compound	space group	theory	low-frequency dielectric constant
K2NiF4-type Sr2VO4	-	PBEsol+U	43.2
MgCd2S3	Imm2	r²SCAN	8.0